We ran DFT (PBEsol) on InNaO (P-42m, No. 111) and found that its E_f is -0.7 eV per atom.
When LiGaS2 (Amm2) is calculated with DFT (PBEsol), the E_f is -1.0 eV per atom.
As measured, CoSe2 (Pa-3) has a formation enthalpy of -92.5 kJ/mol, or -0.32 eV/atom (298.15 K, from cell measurements at 343 to 431 K, electrochemical cell). When cubic CoSe2 is calculated with revTPSS (remark: doubtful: it includes the strain energy of another functional's geometry), the E_f is -0.3 eV per atom.
When LuTlTe2 (I4/mcm, No. 140) is calculated with vdW-DF-C09 (remark: doubtful: it includes the strain energy of another functional's geometry), the E_f is -0.8 eV per atom.